Computed values

Q: What does DFT-PBEsol give for a sheet of ordered W₀.₂₅Mo₀.₇₅S₂ (uniaxial strain ε_xx = +4.5%, x ∥ shortest lattice vector)?
A: The electron band mass is 0.39 m_0.

Q: What does DFT-r2SCAN give for PbCdS₂ (P3m1, trigonal) (P = 4 GPa)?
A: The electron band mass is 0.40 m_0.

Q: What does GLLB-SC give for Ta₃N₅ (Imm2, orthorhombic) (ε_biax = -3% in the (001) plane)?
A: The electron band mass is 1.11 m_0.

Task: estimate the optB88-vdW result for SbI₃Cl₈ (P-1, triclinic) (uniaxial strain ε = -0.5% along [100]) (remark: doubtful).
Answer: electron band mass 2.00 m_0

Q: What does AM05 give for InVC₂ (R3m, rhombohedral)?
A: The electron band mass is 0.72 m_0.

Task: estimate the DFT-PBEsol result for AgAlPt₃O₈ (R3m, rhombohedral) (ε_biax = -1% in the (0001) plane).
Answer: electron band mass 1.00 m_0

Q: What does DFT-PBEsol give for SrPbTi₂O₆ (P4mm, tetragonal) (remark: doubtful)?
A: The electron band mass is 0.64 m_0.

Task: estimate the DFT-PBEsol result for ordered Ga₀.₅Al₁.₅O₃ (Cm, monoclinic).
Answer: electron band mass 0.36 m_0

Q: What does DFT-PBE give for stannite CuZn₂InSe₄ (P = 0.5 GPa) (remark: doubtful: the gap is so narrow that the bands may be inverted)?
A: The electron band mass is 0.03 m_0.

Task: estimate the DFT-PBEsol result for ordered Cd₀.₂₅Zn₀.₇₅S₀.₇₅Se₀.₂₅ (P3m1, trigonal).
Answer: electron band mass 0.14 m_0

Task: estimate the DFT-PBEsol result for Y₃AlN₄ (P3m1, trigonal).
Answer: electron band mass 0.32 m_0

Task: estimate the DFT-PBE result for ordered Sc₀.₅Ga₀.₅N (P3m1, trigonal) (ε_biax = +1% in the (11-20) plane).
Answer: electron band mass 0.21 m_0

Task: estimate the DFT-PBE result for Pb₄Zr₂Sb₂O₁₃ (Imm2, orthorhombic) (P = 3 GPa).
Answer: electron band mass 0.36 m_0

Task: estimate the r²SCAN+D3(BJ) result for Sc₂F₃Br₃ (R3, rhombohedral).
Answer: electron band mass 3.01 m_0

Q: What does DFT (LDA) give for P₂SiWO₈ (Pm, monoclinic)?
A: The electron band mass is 2.11 m_0.

Q: What does DFT-PBE give for TaSbO₅ (P1, triclinic) (P1 site ordering, fraction of unlike pairs = 67%)?
A: The electron band mass is 0.51 m_0.